Simulation summary

| crystal | functional | remark | result |
|---|---|---|---|
| a-Al2O3/crystalline Pt3Ir interface, with 7 interfacial O atoms per nm² | r²SCAN with HSE06 band edges | a learned potential made the glass; doubtful | hole injection barrier 1.73 eV |
| a-Al2O3/crystalline Pd interface, with 4.5 interfacial O atoms per nm² | r²SCAN with HSE06 band edges | a learned potential made the glass; doubtful | hole injection barrier 2.465 eV |
| a-HfO2/crystalline Ir3W interface, with 7 interfacial O atoms per nm² | r²SCAN with HSE06 band edges | a learned potential made the glass; doubtful | hole injection barrier 2.32 eV |
| a-Al2O3/crystalline Pd3Mo interface, with 7 interfacial O atoms per nm² | r²SCAN with HSE06 band edges | a learned potential made the glass; doubtful | hole injection barrier 2.776 eV |
| amorphous Ca0.6Si0.4O1.4 on 4H-SiC | r²SCAN with hybrid band edges | a learned potential made the glass | valence band discontinuity (hole barrier) 2.768 eV |
| a-SiO2/NiTc interface | r²SCAN with HSE06 band edges | a learned potential made the glass; doubtful | hole injection barrier 4.837 eV |
| a-Y0.8Zr0.2O1.6 in contact with 4H-SiC | r²SCAN with hybrid band edges | a learned potential made the glass | valence band discontinuity (hole barrier) 2.717 eV |
| a-HfO2/crystalline Zr3Hf interface | r²SCAN with HSE06 band edges | a learned potential made the glass; doubtful | hole injection barrier 4.296 eV |
| a-HfO2/largely disordered BeTa interface, with 4.5 interfacial O atoms per nm² | r²SCAN with HSE06 band edges | a learned potential made the glass; doubtful | hole injection barrier 4.211 eV |
| a-HfSiO4/Pt interface | r²SCAN with HSE06 band edges | a learned potential made the glass; doubtful | hole injection barrier 3.464 eV |
| Pt3Os on amorphous HfO2 | r²SCAN with HSE06 band edges | a learned potential made the glass; doubtful | hole injection barrier 2.972 eV |
| a-Al2O3/HfRu interface | r²SCAN with HSE06 band edges | a learned potential made the glass; doubtful | hole injection barrier 4.731 eV |
| a-Nb0.6Ta0.4O2.5 in contact with 4H-SiC | r²SCAN with hybrid band edges | a learned potential made the glass | valence band discontinuity (hole barrier) 2.222 eV |
| a-SiO2/Mo3Al interface | r²SCAN with HSE06 band edges | a learned potential made the glass; doubtful | hole injection barrier 5.252 eV |
| a-ZrO2/largely disordered Cd interface, with 2 interfacial O atoms per nm² | r²SCAN with HSE06 band edges | a learned potential made the glass; doubtful | hole injection barrier 3.446 eV |
| a-Al0.8Sm0.2O1.5 in contact with 4H-SiC | r²SCAN with hybrid band edges | a learned potential made the glass; 4f levels left out | valence band discontinuity (hole barrier) 2.873 eV |
| a-Al0.7Nb0.3O1.8 in contact with 4H-SiC | r²SCAN with hybrid band edges | a learned potential made the glass | valence band discontinuity (hole barrier) 2.59 eV |
| a-Y0.8Si0.2O1.37N0.15 in contact with GaN | r²SCAN with hybrid band edges | a learned potential made the glass | valence band discontinuity (hole barrier) 0.145 eV |
| a-HfSiO4/NiZr interface | r²SCAN with HSE06 band edges | a learned potential made the glass; doubtful | hole injection barrier 4.846 eV |
| a-Al2O3/largely disordered Y3Nb interface, with 2 interfacial O atoms per nm² | r²SCAN with HSE06 band edges | a learned potential made the glass; doubtful | hole injection barrier 5.229 eV |
| a-HfSiO4/largely disordered Sr3Al interface, with 2 interfacial O atoms per nm² | r²SCAN with HSE06 band edges | a learned potential made the glass; doubtful | hole injection barrier 5.099 eV |
| a-HfO2/largely disordered IrTi interface, with 4.5 interfacial O atoms per nm² | r²SCAN with HSE06 band edges | a learned potential made the glass; doubtful | hole injection barrier 3.76 eV |
| a-ZrO2/OsRu interface | r²SCAN with HSE06 band edges | a learned potential made the glass; doubtful | hole injection barrier 3.395 eV |
| amorphous La2Ti2O7 on GaN | r²SCAN with hybrid band edges | a learned potential made the glass | valence band discontinuity (hole barrier) 0.652 eV |
| crystalline AlMo on amorphous HfO2 with 4.5 O/nm² between them | r²SCAN with HSE06 band edges | a learned potential made the glass; doubtful | hole injection barrier 4.09 eV |
| a-Sn2Ta2O9 in contact with GaN | r²SCAN with hybrid band edges | a learned potential made the glass | valence band discontinuity (hole barrier) 1.181 eV |
| a-Zr0.9Al0.1O1.19N0.51 in contact with GaN | r²SCAN with hybrid band edges | a learned potential made the glass | valence band discontinuity (hole barrier) -0.025 eV |
| a-HfO2/crystalline W3AlN4 interface | r²SCAN with HSE06 band edges | a learned potential made the glass; doubtful | hole injection barrier 3.922 eV |
| a-HfO2/Bi3Ni interface | r²SCAN with HSE06 band edges | a learned potential made the glass; doubtful | hole injection barrier 3.426 eV |
| a-Al2O3/crystalline Re3Ta interface, with 4.5 interfacial O atoms per nm² | r²SCAN with HSE06 band edges | a learned potential made the glass; doubtful | hole injection barrier 3.634 eV |
| a-Al2O3/crystalline TaVN2 interface, with 2 interfacial O atoms per nm² | r²SCAN with HSE06 band edges | a learned potential made the glass; doubtful | hole injection barrier 4.18 eV |
| a-Al2O3/crystalline ScTa interface, with 2 interfacial O atoms per nm² | r²SCAN with HSE06 band edges | a learned potential made the glass; doubtful | hole injection barrier 5.072 eV |